Calculated properties

r2SCAN+rVV10 gives AgBi₆S₉ (silver bismuth sulfide) [#12] a formation energy of -0.38 eV/atom. r²SCAN predicts that NaAgF3 [Cc] has a formation energy of -1.97 eV/atom. r2SCAN+rVV10 gives NaBiHf₂O₆ (sodium bismuth hafnium oxide) [#146] a formation energy of -2.92 eV/atom. r2SCAN+rVV10 predicts that CsNa2P [Fm-3m] has a formation energy of -0.32 eV/atom. r²SCAN gives the La-Ni-Al compound La₂Ni₁₁Al₆ [#166] a formation energy of -0.45 eV/atom. r²SCAN gives Ag₂CrO₂ (silver chromium oxide) [#164] a formation energy of -1.33 eV/atom. r²SCAN predicts that Li2OsVO6 [R3] has a formation energy of -1.97 eV/atom. r²SCAN gives Hf5CoSi4 [P4/mnc] a formation energy of -0.70 eV/atom. r²SCAN predicts that RhSi₃P₃ [#160] has a formation energy of -0.39 eV/atom. r2SCAN+rVV10 predicts that Tl₂Ag₂HfSe₄ (thallium silver hafnium selenide) [#12] has a formation energy of -0.71 eV/atom. r²SCAN gives Cs₃YF₆ (cesium yttrium fluoride) [#167] a formation energy of -3.56 eV/atom. r²SCAN gives NdRh₆TlB₂ (neodymium rhodium thallium boride) [#225] a formation energy of -0.45 eV/atom. r²SCAN predicts that CuSnO₃ (copper stannate) [#9] has a formation energy of -1.32 eV/atom. r²SCAN gives Li₂MnN₂ (lithium manganese nitride) [#122] a formation energy of -0.58 eV/atom. PBE predicts that the Nb-Rh compound Nb₅Rh₃ [#115] has a formation energy of -0.32 eV/atom. r²SCAN predicts that the Ac-Ag-Cd compound Ac₂AgCd [#225] has a formation energy of -0.30 eV/atom. r²SCAN gives KMnRhS3 [R3m] a formation energy of -1.00 eV/atom. r²SCAN predicts that MnFe2Co2 [R-3m] has a formation energy of -0.14 eV/atom. r2SCAN+U predicts that SrMnGe₂O₆ [#15] has a formation energy of -2.32 eV/atom. r²SCAN gives K3Au4Te4 [P-6m2] a formation energy of -0.61 eV/atom. r2SCAN+rVV10 predicts that In₂Te₃ (indium(III) telluride) [#82] has a formation energy of -0.40 eV/atom. In the lab, In2Te3 (F-43m) shows a formation enthalpy of -191.7 kJ/mol. r2SCAN+rVV10 gives EuCuBi [P63/mmc] a formation energy of -0.63 eV/atom. r²SCAN predicts that BaCaMg4P4 [P-3m1] has a formation energy of -1.13 eV/atom. r²SCAN gives WNiIr [P21/m] a formation energy of -0.20 eV/atom. PBE predicts that IrF₅ (iridium pentafluoride) [#63] has a formation energy of -1.40 eV/atom. r2SCAN+U predicts that Sm₂FeMoO₆ (samarium iron molybdenum oxide) [#14] has a formation energy of -2.89 eV/atom. r²SCAN gives ZrTi₂N₄ (zirconium titanium nitride) [#166] a formation energy of -1.69 eV/atom. PBE predicts that Cs₂NaHoF₆ (cesium sodium holmium fluoride) [#225] has a formation energy of -3.34 eV/atom. PBE gives hexagonal potassium hexafluorosilicate [#186] a formation energy of -3.14 eV/atom. In the lab, K2SiF6 (Fm-3m) shows a formation enthalpy of -2956 kJ/mol, or -3.4041 eV/atom (298 K). r2SCAN+rVV10 predicts that Li₃FeN₂ (lithium iron nitride) [#72] has a formation energy of -0.59 eV/atom. r2SCAN+rVV10 predicts that Sr₃Fe₂O₅(OH)₄ [#1] has a formation energy of -1.98 eV/atom. r2SCAN+D4 gives CPNCl₂ [#11] a formation energy of -0.12 eV/atom.